First-principles data

When Ca₂Sn₂SiP (P4mm) (with the lattice vectors of Ca₂Sn₂AsP) is calculated with HSE06 hybrid DFT, the calculated band gap E_g is 0.00 eV.
When F (C2/m) (at 4.5 GPa) is calculated with DD-r2SCANH, the calculated band gap E_g is 10.12 eV.